* monoclinic AuCsKP (P2<sub>1</sub>/m, monoclinic), P = 1 GPa: DFT (PBEsol) (remark: without LO-TO splitting) top zone-centre optical mode 319 cm⁻¹
* tetragonal aluminum telluride (I4<sub>1</sub>md, tetragonal): r2SCAN meta-GGA (remark: without LO-TO splitting) top zone-centre optical mode 393 cm⁻¹
* monoclinic Ge<sub>4</sub>PbS<sub>2</sub>SnTe<sub>4</sub> (Cm, monoclinic): PET-OMAD-S (machine-learned potential) (remark: without LO-TO splitting) top zone-centre optical mode 195 cm⁻¹
* wurtzite-stannite copper zinc silicon sulfide, +0.75% [001] uniaxial strain: r2SCAN meta-GGA (remark: without LO-TO splitting) top zone-centre optical mode 515 cm⁻¹
* Li$_2$HgGeTe$_4$ (No. 121): SevenNet-0 (machine-learned potential) (remark: without LO-TO splitting) top zone-centre optical mode 277 cm⁻¹
* tetragonal Al<sub>2</sub>P<sub>4</sub>SnZn (I-42m, tetragonal), in the ZnAl<sub>2</sub>SnAs<sub>4</sub> lattice: PET-OMAD-S (machine-learned potential) (remark: without LO-TO splitting) top zone-centre optical mode 363 cm⁻¹
* Ba3Ti2S7 (I4/mmm), at 0.5 GPa: r2SCAN meta-GGA (remark: without LO-TO splitting) top zone-centre optical mode 332 cm⁻¹
* δ1-molybdenum mononitride, applied [11-20]–[0001] shear of +1.2%: r2SCAN meta-GGA (remark: without LO-TO splitting) top zone-centre optical mode 517 cm⁻¹
* cubic AgAlHfPd (F-43m, cubic), P = 5 GPa: GAM (remark: without LO-TO splitting) top zone-centre optical mode 259 cm⁻¹
* B19 PtV, +4.5% [001] uniaxial strain, lateral dimensions fixed: PET-OMAD-S (machine-learned potential) (remark: without LO-TO splitting) top zone-centre optical mode 233 cm⁻¹
* triclinic AlCdInSe<sub>3</sub>Te (P1, triclinic), +3.6% [100] uniaxial strain: DFT (PBEsol) (remark: without LO-TO splitting) top zone-centre optical mode 348 cm⁻¹
* tetragonal H<sub>4</sub>PdSr<sub>2</sub> (I4/mmm, tetragonal): PET-MAD-S 1.6 (machine-learned potential) (remark: without LO-TO splitting) top zone-centre optical mode 1718 cm⁻¹